## Tl6MnCl8 [Fm-3m]
r2SCAN+U+rVV10 results
spin splitting between the valence band edges: 0.15 eV
energy separation between the spin-up and spin-down conduction band minima: 0.01 eV